compound, system, functional, remark, result
bare TiN(100), "MoCl5 adsorbed on a full inhibitor layer of pentanenitrile (bound by BuCN → C5H8N* + ½ H2; 2.8 per nm²), 1.78 nm² cell", transition-state theory on rev-vdW-DF2//r2SCAN+rVV10, not checked against measurements; with estimated vibrations, kB T² d ln k_des/dT for molecular desorption at 400 °C 2.80 eV; log10(k_des/s⁻¹) for molecular desorption at 250 °C -7.7; log10(k_des/s⁻¹) for molecular desorption at 400 °C -1.7; log10(k_des/s⁻¹) for molecular desorption at 550 °C 2.1
amorphous SiO2 with 4.1 OH/nm², "hydridodimethylaluminium adsorbed on a full inhibitor layer of (dimethylamino)trimethylsilane (bound by SiMe3(NMe2) + H* → SiC3H9* + C2H7N; 2.8 per nm²), less one molecule per cell,, slab cell with a surface area of 1.45 nm²", transition-state theory on rev-vdW-DF2//r2SCAN+rVV10, not checked against measurements; one patch of a glass that a learned potential made; the slab has a lower form; with estimated vibrations, kB T² d ln k_des/dT for molecular desorption at 250 °C 0.78 eV; log10(k_des/s⁻¹) for molecular desorption at 150 °C 9.7; log10(k_des/s⁻¹) for molecular desorption at 250 °C 11.4; log10(k_des/s⁻¹) for molecular desorption at 350 °C 12.6
bare Ru(0001), "tris(acetylacetonato)iridium adsorbed, 1.57 nm² cell", transition-state theory on rev-vdW-DF2//r2SCAN+rVV10, this method missed its lab check on desorption; crowded by its periodic images; the adsorbed molecule has a nearly broken bond, kB T² d ln k_des/dT for molecular desorption at 250 °C 3.64 eV; log10(k_des/s⁻¹) for molecular desorption at 150 °C -20.6; log10(k_des/s⁻¹) for molecular desorption at 250 °C -12.3; log10(k_des/s⁻¹) for molecular desorption at 350 °C -6.6; log10(k_des/s⁻¹) for molecular desorption at 450 °C -2.6
amorphous Al2O3 with 7.2 OH/nm², "H2O adsorbed on a full inhibitor layer of butylphosphonic acid (bound by BuPO3H2 + OH* → PC4H10O3* + H2O; 5.4 per nm²), slab cell with a surface area of 1.11 nm²", transition-state theory on ωB97M-V//r2SCAN+rVV10, r2SCAN+rVV10 missed its lab check on layers' densities and losses; one patch of a glass that a learned potential made; the reference surface relaxed to a lower form; the slab has a lower form, kB T² d ln k_des/dT for molecular desorption at 250 °C 0.32 eV; log10(k_des/s⁻¹) for molecular desorption at 150 °C 12.1; log10(k_des/s⁻¹) for molecular desorption at 250 °C 12.8